Computed values

r²SCAN + T-matrix run on ZnInGaO4 in R3m, vacancy on O's site, ordered model, (1 Zn + 3 In)-coordinated O site, charge +2 (remark: not checked against measurements; the defect's scattering is probably a little low; a charged defect's resonance can depend on the cell's size; the real, disordered material conducts heat much less well; a lower structure may have been missed; this charge state may not be the stable one) finished: f_res,min from the phonon scattering phase shifts, sharp or broad resonance = 2.3 THz
HSE06 (partly with r²SCAN force constants) + T-matrix run on cubic boron nitride, interstitial Zn atom (Zn_i), charge state +2 (remark: not checked against measurements; the defect's scattering is probably a little low; a charged defect's resonance can depend on the cell's size; from a small supercell, whose images affect the defect strongly) finished: f_res,min from the phonon scattering phase shifts, sharp or broad resonance = 4.9 THz
PBEsol (partly with r²SCAN force constants) + T-matrix run on c-BAs, zinc on the boron site, q = -1 (remark: not checked against measurements) finished: f_res,min from the phonon scattering phase shifts, sharp or broad resonance = 3.3 THz
HSE06 (partly with r²SCAN force constants) + T-matrix run on cubic diamond (carbon), Be substitutional (BeC), +1 charge state with 3 unpaired e⁻ (remark: not checked against measurements; leaves out scattering by the defect's spin or reorientation; from a small supercell, whose images affect the defect strongly) finished: f_res,min from the phonon scattering phase shifts, sharp or broad resonance = 15 THz
HSE06 (partly with r²SCAN force constants) + T-matrix run on beta-Ga2O3 in C2/m, V on Ga's site, octahedral Ga site, charge +2 (remark: not checked against measurements; the defect's scattering is probably a little low; a charged defect's resonance can depend on the cell's size; the change in the bonds probably reaches beyond the atoms calculated) finished: f_res,min from the phonon scattering phase shifts, sharp or broad resonance = 2.9 THz
r²SCAN + T-matrix run on 4H-SiC in P63mc, H on C's site, 4H polytype, quasi-cubic (k) C site, charge -1, H relaxed off the site (remark: not checked against measurements; the defect's scattering is probably a little low; a charged defect's resonance can depend on the cell's size; rough, as a distortion around the defect is nearly unstable) finished: f_res,min from the phonon scattering phase shifts, sharp or broad resonance = 3.1 THz
r²SCAN + T-matrix run on B4 zinc oxide, P at the O position (PO), charge-neutral, 1 unpaired spin (remark: not checked against measurements; leaves out scattering by the defect's spin or reorientation; the change in the bonds probably reaches beyond the atoms calculated) finished: f_res,min from the phonon scattering phase shifts, sharp or broad resonance = 2.3 THz
HSE06 (partly with r²SCAN force constants) + T-matrix run on bixbyite In2O3 in Ia-3, Al on In's site, S6-symmetric In site, neutral (remark: not checked against measurements) finished: f_res,min from the phonon scattering phase shifts, sharp or broad resonance = 4.8 THz
r²SCAN + T-matrix run on wurtzite AlN in P63mc, Au on Al's site, charge +1, 3 unpaired electrons (remark: not checked against measurements; the defect's scattering is probably a little low; a charged defect's resonance can depend on the cell's size; leaves out scattering by the defect's spin or reorientation) finished: f_res,min from the phonon scattering phase shifts, sharp or broad resonance = 2.4 THz
r²SCAN + T-matrix run on ZB indium phosphide, Al at the In position (AlIn), uncharged (remark: not checked against measurements) finished: f_res,min from the phonon scattering phase shifts, sharp or broad resonance = 3.1 THz